[HISS] interstitial-type H defect near the interface of a monoclinic HfO2(001) layer on non-crystalline SiO2, 0.9 Å inside a-SiO2 from interface 1, coordinated by 1 O (q = +1) or 1 Si (q = -1) (remark: one site in one model; one charge is only metastable; the H stays a proton, with its electrons on the stack's own atoms; the same calculation in HSE06 missed its lab check): E(+1/0) − Ev, m-HfO2 = 6.70 eV